Q: What does DFT (r2SCAN) give for RbCuZrS3 (Pnma)?
A: The elastic shear modulus is 24 GPa and the modulus of elasticity is 59 GPa.

Q: What does r2SCAN+U give for MnF2 (Pca21)?
A: The elastic shear modulus is 39 GPa and the modulus of elasticity is 103 GPa.
Measurements on MnF2 (rutile, P42/mnm) find a shear modulus of 30.8 GPa (298 K, Hill average from single-crystal elastic constants, ultrasonic pulse).

Q: What does r2SCAN+rVV10 give for Ti5Re3Cd2 (P4mm)?
A: The elastic shear modulus is 69 GPa and the modulus of elasticity is 179 GPa.

Task: estimate the DFT (r2SCAN) result for ScTa40Sb8Se8 (P4/mmm).
Answer: elastic shear modulus 27 GPa and modulus of elasticity 73 GPa